First-principles data

## amorphous In-Ga-Zn oxide (In:Ga:Zn = 1:2:1), 12 O atoms (those within 4 Å of the defect) at interstitial H (charge -1; as H on metal; nearest metals Zn at 1.8 Å, In at 1.9 Å, Zn at 2.8 Å, Ga at 3.0 Å and Zn at 3.2 Å)
r2SCAN results
remark: not checked against measurements; a learned potential made the glass; usually not the lowest form at this charge; includes a lasting rearrangement of the glass; without the cell's charged background, about 0.2 eV higher per unit of positive charge
mean initial-state O 1s core-level shift (CLS) in binding energy vs. the same atoms without the defect: -0.13 eV

## TiN(001)/a-ZrO2/TiN(001) MIM structure with 5.2 added oxygen atoms per nm², model's 2 O atoms bonded to one Ti and one Zr in the amorphous ZrO2 in a stack
PBEsol on r2SCAN geometries results
remark: atoms' shifts narrowly missed their lab check; one small model of the interface; the shift's zero is unsure by a few tenths of an eV
average initial-state O 1s chemical shift referenced to the mean peak position in amorphous ZrO2 between 3 and 5.5 Å from the metal: 0.08 eV
minimum initial-state O 1s core-level shift relative to the mean line in amorphous ZrO2 3 to 5.5 Å from the metal: 0.06 eV
maximum initial-state O 1s core-level shift relative to the mean line in amorphous ZrO2 3 to 5.5 Å from the metal: 0.11 eV

## non-crystalline In–Ga–Zn oxide with [In]:[Ga]:[Zn] = 2:1:1, 12 non-hydroxyl O atoms (those within 4 Å of the defect) at interstitial H (charge +1; as a hydroxyl; nearest metals In at 2.4 Å, In at 2.5 Å, Ga at 2.6 Å, In at 2.8 Å and In at 3.0 Å)
r2SCAN results
remark: not checked against measurements; a learned potential made the glass; without the cell's charged background, about 0.2 eV higher per unit of positive charge
mean initial-state O 1s core-level shift (CLS) in binding energy vs. the same atoms without the defect: 0.14 eV

## indium zinc oxide (amorphous, 1 In per 3 Zn), 11 O atoms (those within 4 Å of the defect) at an O vacancy (charge 0; the missing O was bonded to 1 In and 3 Zn; nearest metals Zn at 1.7 Å, In at 1.9 Å, Zn at 1.9 Å, Zn at 2.2 Å and Zn at 3.0 Å)
r2SCAN results
remark: not checked against measurements; a learned potential made the glass; it may ionize in a larger cell
mean initial-state O 1s core-level shift (CLS) in binding energy vs. the same atoms without the defect: -0.06 eV

## amorphous HfO2 capped with amorphous La2O3, model's 8 O atoms bonded to two Hf and two La in the amorphous HfO2 in a stack
PBEsol on HSE06 geometries results
remark: atoms' shifts narrowly missed their lab check; one small model of the interface; includes this model's interface dipole
mean O 1s chemical shift (initial state) from the average binding energy in the bulk-like region of the amorphous La2O3: 0.76 eV
minimum O 1s binding energy shift without final-state screening, measured from the average line inside the amorphous La2O3: 0.59 eV
upper end of the range of initial-state O 1s binding-energy shifts from the average line inside the a-La2O3: 1.02 eV

## amorphous InGaZnO4 (cooled at 270 K/ps), 10 O atoms (those within 4 Å of the defect) at an O vacancy holding one H (charge -1; as H on metal; the missing O was bonded to 2 In and 1 Ga; nearest metals Ga at 1.6 Å, In at 2.1 Å, In at 2.7 Å, Ga at 3.5 Å and Ga at 3.6 Å)
r2SCAN results
remark: not checked against measurements; a learned potential made the glass; it may ionize in a larger cell; metals trap two of the electrons, and in HSE06 such forms are almost never as stable as charge +1; without the cell's charged background, about 0.2 eV higher per unit of positive charge
mean initial-state O 1s core-level shift (CLS) in binding energy vs. the same atoms without the defect: -0.14 eV

## amorphous Ga-Zn oxide (Ga:Zn = 1:5), 12 O atoms (those within 4 Å of the defect) at an O vacancy (charge 0; the missing O was bonded to 4 Zn; nearest metals Zn at 1.6 Å, Zn at 1.7 Å, Zn at 1.7 Å, Zn at 1.9 Å and Zn at 3.7 Å)
r2SCAN results
remark: not checked against measurements; a learned potential made the glass
mean initial-state O 1s core-level shift (CLS) in binding energy vs. the same atoms without the defect: 0.03 eV

## amorphous In-Ga oxide (In:Ga = 2:1), 13 non-hydroxyl O atoms (those within 4 Å of the defect) at interstitial H (charge +1; as a hydroxyl; nearest metals Ga at 2.5 Å, Ga at 2.6 Å, In at 2.7 Å, In at 2.8 Å and In at 2.9 Å)
r2SCAN results
remark: not checked against measurements; a learned potential made the glass; without the cell's charged background, about 0.2 eV higher per unit of positive charge
mean initial-state O 1s core-level shift (CLS) in binding energy vs. the same atoms without the defect: 0.04 eV

## non-crystalline In–Ga–Zn oxide with [In]:[Ga]:[Zn] = 10:1:1, 14 O atoms (those within 4 Å of the defect) at an O vacancy (charge 0; the missing O was bonded to 2 In and 1 Zn; nearest metals In at 1.7 Å, In at 1.9 Å, Zn at 2.1 Å, In at 3.4 Å and In at 3.5 Å)
r2SCAN results
remark: not checked against measurements; a learned potential made the glass; it may ionize in a larger cell
mean initial-state O 1s core-level shift (CLS) in binding energy vs. the same atoms without the defect: 0.07 eV

## non-crystalline In–Ga–Zn oxide with [In]:[Ga]:[Zn] = 1:1:4, 11 O atoms (those within 4 Å of the defect) at an O vacancy holding one H (charge -1; as H on metal; the missing O was bonded to 1 In, 1 Ga and 1 Zn; nearest metals Ga at 2.0 Å, In at 2.1 Å, Zn at 2.4 Å, In at 3.2 Å and Zn at 3.5 Å)
r2SCAN results
remark: not checked against measurements; a learned potential made the glass; it may ionize in a larger cell; metals trap two of the electrons, and in HSE06 such forms are almost never as stable as charge +1; without the cell's charged background, about 0.2 eV higher per unit of positive charge
mean initial-state O 1s core-level shift (CLS) in binding energy vs. the same atoms without the defect: -0.02 eV

## non-crystalline In–Ga–Zn oxide with [In]:[Ga]:[Zn] = 3:1:1, 12 O atoms (those within 4 Å of the defect) at an O vacancy holding one H (charge +1; as H on metal; the missing O was bonded to 2 In, 1 Ga and 1 Zn; nearest metals Ga at 1.9 Å, In at 2.4 Å, In at 2.5 Å, Zn at 2.6 Å and In at 3.4 Å)
r2SCAN results
remark: not checked against measurements; a learned potential made the glass; without the cell's charged background, about 0.2 eV higher per unit of positive charge
mean initial-state O 1s core-level shift (CLS) in binding energy vs. the same atoms without the defect: 0.11 eV

## SiO2 on 4H-SiC(0001) and (000-1) (model 4), model's 3 O atoms bonded to one C and one Si in the amorphous SiO2 in a stack
PBEsol on HSE06 geometries results
remark: atoms' shifts narrowly missed their lab check; one small model of the interface
mean O 1s chemical shift (initial state) from the average binding energy in the bulk-like region of the amorphous SiO2: 0.59 eV
minimum O 1s binding energy shift without final-state screening, measured from the average line inside the amorphous SiO2: 0.56 eV
upper end of the range of initial-state O 1s binding-energy shifts from the average line inside the a-SiO2: 0.64 eV